Calculated properties

* HfIrSn [F4̄3m]: hybrid DFT (HSE06) (remark: doubtful: it includes the strain energy of another functional's geometry) ΔH_f -0.83 eV/atom
* Ba₄Zn₃CdO₄S₄ [Cm]: DFT-PBEsol ΔH_f -1.78 eV/atom